* Zr₈Zn₄In₃Ga (Immm): MACE-MPA-0 (machine-learned potential) (remark: doubtful) energy relative to the composition-weighted average of Zr₂ZnIn and Zr₂ZnGa in their I4/mmm forms 2.231 meV/atom
* Zr4Zn2InGa (Cmmm): SOGGA (remark: doubtful: it includes the strain energy of another functional's geometry) energy relative to the composition-weighted average of Zr₂ZnIn and Zr₂ZnGa in their I4/mmm forms 9.519 meV/atom